Simulation summary

NaCl-type YSb was studied in r2SCAN+rVV10, where its ε$_{1}$ at 633 nm equals 8.3 and its ε$_{2}$ at 633 nm equals 12.